DFT results

[dielectric-dependent r2SCAN hybrid on r2SCAN geometries] Si (elemental silicon) (Fd-3m), Ge_Si at the 30° Shockley partial, Burgers vector 1/6⟨112⟩, line along ⟨110⟩, glide plane (111), core structure: glide set, with its core atoms paired along the line, one defect per 15.4 Å of line (remark: the same calculation in r2SCAN missed its lab check): binding energy to the dislocation (positive if they attract, charge 0) = 0.06 eV